First-principles data

LaNbS4 (P2/c) was studied in hybrid DFT (HSE06), where its lowest zone-center optical phonon frequency (negative if imaginary) equals 67.92 cm⁻¹. Cu2BeBrCl3 (Cm, monoclinic) (under biaxial strain of -1.6% in the (010) plane) was studied in PET-OMat-S (machine-learned potential), where its lowest zone-center optical phonon frequency (negative if imaginary) equals 49.66 cm⁻¹. Within DFT (PBEsol), HfBa2S2Se2 (I4/mmm, tetragonal) is found to have a lowest zone-center optical phonon frequency (negative if imaginary) of 58.75 cm⁻¹, an average lattice thermal conductivity at 300 K of 1.889 W/(m·K), a 300 K lattice thermal conductivity (LTC) transverse to the c axis of 2.222 W/(m·K), a κL,c(300 K) of 1.222 W/(m·K) and an isotropic average of the lattice thermal conductivity tensor at 300 K in the absence of isotopic disorder of 1.898 W/(m·K). Sr2Ca2Bi2S (I4/mmm) (-3% uniaxial strain along [001]) was studied in PET-MAD-S 1.6 (machine-learned potential), where its lowest zone-center optical phonon frequency (negative if imaginary) equals 44.84 cm⁻¹.